Simulation summary

Within HSE, an N dangling bond (backed by two Si) near the interface of Si2N2O on Si(001) (0.9 Å into the amorphous Si2N2O from interface 1, total charge 0, reaction: N-H → bare N + H in a nearby bond) (remark: one path at one site in one model; the atom ends bonded to another, not bare; the bonds that change differ from those named; not checked against measurements) is found to have an energy of the final state relative to the neutral passivated site alone of 0.86 eV.